Within r2SCAN+rVV10, ZnAlSbTe (space group R3m) is found to have a shear modulus μ of 29 GPa and a Young's modulus of 73 GPa. Within r2SCAN+rVV10, strontium calcium tin oxide (SrCa3Sn4O12) (space group Pm) is found to have a shear modulus μ of 88 GPa and a Young's modulus of 226 GPa. Within r2SCAN+rVV10, InSb2Se (space group P4/mmm) is found to have a shear modulus μ of 25 GPa and a Young's modulus of 67 GPa. Within DFT-r2SCAN, intermetallic Zr5Sn4 (space group P63/mcm) is found to have a shear modulus μ of 69 GPa and a Young's modulus of 171 GPa. huntite CaMg3(CO3)4 was studied in DFT-r2SCAN, where its shear modulus μ equals 47 GPa and its Young's modulus equals 124 GPa. copper magnesium gallium selenide (CuMg2GaSe4) (space group Pmn21) was studied in r2SCAN+rVV10, where its shear modulus μ equals 21 GPa and its Young's modulus equals 56 GPa. Within DFT-r2SCAN, cobalt aluminum silicide (Co3AlSi5) (space group C2/c) is found to have a shear modulus μ of 62 GPa and a Young's modulus of 167 GPa. GaZr6N4 (space group Cmcm) was studied in DFT-PBEsol, where its shear modulus μ equals 106 GPa and its Young's modulus equals 269 GPa.